Computed values

compound, space group, system, theory, adsorption energy E_ads of N2 calculated with the HSE06 hybrid functional [eV]
monoclinic NaBiCl4, P2/c, "(100) face, slab: large", the study of adsorption in HSE06 (starting from r2SCAN's structures), -0.01